Calculated properties

Crystal & Symmetry & Theory & Remark & Formation energy from the elements [eV/atom] \\
\hline
Rh4BiP3S4 & R3 & SCAN+rVV10 & doubtful: it includes the strain energy of another functional's geometry & -0.72 \\